Computed values

Calculations on the gas-phase reaction GaH2(SH) → GaH + H2S with transition-state theory on CCSD(T)//PBE0-D3(BJ) (remark: not checked against measurements) yield a log10 of the first-order rate coefficient at the high-pressure limit, in s⁻¹, at 200 °C of -11.7, a log10 of the first-order rate coefficient at the high-pressure limit, in s⁻¹, at 300 °C of -7.2 and a log10 of the first-order rate coefficient at the high-pressure limit, in s⁻¹, at 400 °C of -4.0. With r²SCAN, we obtain for SiGe (F-43m) with Sb on 0.926% of the Ge sites (2.2×10²⁰ cm⁻³) (ordered alloy, periodic array of neutral dopants, at the undoped r2SCAN lattice) (remark: the same calculation in HSE06 missed its lab check) a relative shift in the optical (conductivity) effective mass caused by the spin–orbit interaction (undoped host, rigid-band model, matched electron concentration) of -1 %. With r2SCAN+rVV10, we obtain for a vacuum-separated ZrO2 (001) slab containing 2 cation planes and constructed from the non-centrosymmetric orthorhombic structure (space group Pca2_1) (polar c axis, 2 H2O adsorbed on each surface per 27 Å² cell, surfaces labeled by the as-cut polarization) (remark: not checked against measurements; the film left that phase as it relaxed, and what it became depends on the search) a mean cation–O bond length for 3-coordinate O on the negatively polarized surface of 2.10 Å, a ⟨q_Bader⟩ of O bound to 3 cations at the P− face of -1.31 e, a mean bond distance to the cations for 2-coordinate OH on the negatively polarised face of 2.21 Å and a mean Bader charge of μ_2-OH on the face at the negative end of the polarization of -0.70 e. With LAK on r2SCAN geometries, we obtain for a Ga atom (neighbours O at 1.85, 1.85, 1.89 and 1.91 Å; nearest metal Ga at 2.99 Å; 4.38 Å from the defect) at an O vacancy (charge +1; the missing O was bonded to 3 Ga; nearest metals Ga at 1.8 Å, Ga at 1.9 Å, Ga at 2.6 Å, Ga at 3.1 Å and Ga at 3.5 Å) in non-crystalline Ga2O3 (remark: a learned potential made the glass; this form is never the stable one in HSE06) an integrated s spin density within the atom's PAW sphere of 0.004 electrons, a p-projected spin density integrated over the atomic PAW sphere of 0.004 electrons and a l = 2 spin population in the atom's PAW augmentation sphere of 0.001 electrons. With PBE0-D3(BJ), we obtain for gaseous Hf(tBu)Cl3 a coordination bond length Hf-C, central atom to ligand of 2.174 Å, a coordination bond length Hf-Cl, central atom to ligand of 2.320 Å, a q_IAO of the central Hf of 1.27 e and a QTAIM charge on the central Hf of 2.34 e. Calculations on the reaction Si-N + NH3 → Si-NH2 + H-N of one molecule with one Si-N bond in glassy Si3N4 (at one 1.65 Å bond picked for a low transition state and for a low product, with the attacked Si bonded to 4 N, and the leaving N to 3 Si at angles of 118° and 132° to the bond, with the molecule beside it, before it reacts) with r2SCAN+rVV10 (remark: a learned potential made the glass) yield a distance of the departing nitrogen atom from the attacked silicon atom of 1.69 Å, a separation between the Si under attack and the incoming molecule's N of 1.90 Å, a N(molecule)–H(transferred) distance of 1.02 Å and a N···H distance (leaving atom to transferred atom) of 2.65 Å. With scalar-relativistic MP2, we obtain for an isolated pair of neutral Co and Sr atoms (lowest electronic state found, relative to the separate atoms) (remark: not checked against measurements) a V(r = 0.8 Å) of 297.3 eV, a V(r = 0.9 Å) of 170.4 eV, a V(r = 1 Å) of 100.2 eV, a V(r = 1.1 Å) of 59.37 eV and a V(r = 2.2 Å) of 0.171 eV. Calculations on the antiphase boundary on (110) in RhAl in Pm-3m, #221 (R = 1/2[1-11], after in-plane translation from the ideal configuration, in-plane biaxial strain ε = −2%) with PBEsol on r2SCAN geometries (remark: the same calculation in r2SCAN missed its lab check) yield a fault energy per unit area of 643 mJ/m². Calculations on an O atom (bonded to 3 In and 1 Zn; 2.80 Å from the defect) at an O vacancy (charge +2; the missing O was bonded to 3 In and 1 Zn; nearest metals In at 2.3 Å, In at 2.4 Å, In at 2.4 Å, Zn at 2.7 Å and Ga at 3.6 Å) in non-crystalline In–Ga–Zn oxide with [In]:[Ga]:[Zn] = 4:1:1 with r²SCAN (remark: not checked against measurements; a learned potential made the glass; includes a lasting rearrangement of the glass; without the cell's charged background, about 0.2 eV higher per unit of positive charge; with the core hole its sign may differ) yield an initial-state chemical shift of the O 1s binding energy from its mean in the defect-free film of 0.37 eV and an O 1s BE shift (initial state only, same atom, defective minus pristine) of 0.57 eV. With r²SCAN, we obtain for a free-standing 1.52 nm diameter [110] nanowire of Au in Fm-3m, #225 (30 atoms per unit cell, T = 300 K, transport along the wire axis) (remark: not checked against measurements) a ballistic conductance at -0.2 eV relative to the Fermi level of 21.9 G₀, a ballistic conductance at -0.1 eV relative to the Fermi level of 22.4 G₀, a ballistic conductance at +0.1 eV relative to the Fermi level of 22.1 G₀ and a ballistic conductance at +0.2 eV relative to the Fermi level of 22.0 G₀. With r2SCAN+rVV10, we obtain for aniline adsorbed on amorphous HfO2 with 6.7 F per nm² (molecular adsorption, coverage 0.84 nm⁻²) (remark: one small patch, and a learned potential made the glass; the surface is metastable, as it has a lower form) a shortest N_ads–Hf_surf bond distance of 2.47 Å, a largest-magnitude change in C-N bond length on adsorption (signed) of 0.048 Å, a largest-magnitude change in N-H bond length on adsorption (signed) of 0.010 Å and a maximum change in C–C bond length upon adsorption of -0.010 Å. With DD-RSH-CAM, we obtain for B on Al's site in alpha-AlF3 in R-3c a full width at half maximum of the emission band at 300 K for electron capture at charge +1 of 1.07 eV. Calculations on O migration by the interstitial mechanism in Ag in Fm-3m (path: the lowest for long-range travel) with PBEsol (remark: this method missed its lab check) yield an activation volume for migration (positive when the barrier increases with pressure) of 2.5 Å³, a strain derivative of the migration barrier for biaxial strain in the (111) plane (tensile positive), minimum over orientations of -126 meV/%, a dE_m/dε for in-plane biaxial strain, (111) plane (ε > 0 in tension, max. over orientations) of 15 meV/% and a dE_m/dε (uniaxial stress ∥ [100], tensile ε > 0) of -3 meV/%. Calculations on an O atom (bonded to 3 In; 2.57 Å from the defect) at interstitial H (charge -1; as a hydroxyl; nearest metals Ga at 2.4 Å, In at 2.5 Å, Ga at 2.6 Å, In at 2.6 Å and In at 2.7 Å) in amorphous In-Ga-O with In:Ga = 2:1 with r²SCAN (remark: not checked against measurements; a learned potential made the glass; metals trap two of the electrons, and in HSE06 such forms are almost never as stable as charge +1; without the cell's charged background, about 0.2 eV higher per unit of positive charge; with the core hole its sign may differ) yield an initial-state chemical shift of the O 1s binding energy from its mean in the defect-free film of -0.51 eV and an O 1s BE shift (initial state only, same atom, defective minus pristine) of 0.06 eV. Calculations on the gas-phase dissociation TaO(NH2)3⁺ → TaO(NH2)2 + NH2⁺ with ωB97M-V//ωB97X-D3(BJ) (remark: not checked against measurements) yield a D(0 K) of 6.55 eV. With PBEsol on r2SCAN+rVV10 geometries, we obtain for a (100) superlattice of anatase TiO2 and SiO2 (1 and 1 cation planes in turn, stress-free, space group P21/m, the ideal anatase cell's axes) (remark: not checked against measurements) a site-averaged aa component of the O Born effective charge tensor of -2.32 e, an average Z*_bb(O) of -2.43 e and a mean O Born charge Z* parallel to the c axis of -2.10 e.